Computed values

compound  case  functional  remark  co-adsorption energy of the two reactant molecules (negative if bound) [eV]  energy of the separated products relative to the separated reactants for the best site found [eV]
SiO2 (amorphous, Si-CH3 coverage 4.1 nm⁻²)  etch step (*O)3Si(CH3) + HF(g) + NH3(g) → (*O)2SiF(CH3) + *OH + NH3(g) (HF breaking the Si-O back bond, with NH3 as the proton's relay), at the Si that starts bonded to O at 1.62, O at 1.64, O at 1.67 and C at 1.85 Å, whose 1.62 Å bond breaks, 1.45 nm² cell  r²SCAN+rVV10  not checked against measurements; one patch of a glass that a learned potential made; one site of one small amorphous model  -1.14  -2.15